CuPt-ordered InGaP₂; HSEsol; theoretical band gap E_g: 1.53 eV [experiment: band gap 1.85 eV (CuPt-ordered, 298 K, ordered alloy, smallest gap observed)]
cubic pyrochlore Ca₂Ta₂O₇; HSE06, of the electrons alone, at long wavelengths; optical birefringence: 0.000; refr. index: 2.030
TaMn₂ Laves phase; r2SCAN; B_0: 119 GPa
Cu₂InGaSe₄ (I4̄2m); r2SCAN; atomic volume: 23.1 Å³ per atom